DFT results

crystal & symmetry & method & calculated least direct gap with spin-orbit coupling [eV] \\
\hline
TlPbO2Br & P21/m & r²SCAN+rVV10 & 1.44 \\